DFT results

With ωB97M-V//ωB97X-D3(BJ), we obtain for gaseous In(SiH3) (name: (silyl)indium) a In 5p share of the extra electron's orbital in the relaxed anion of 92 % and a root-mean-square radius of the extra electron's orbital in the relaxed anion of 2.6 Å.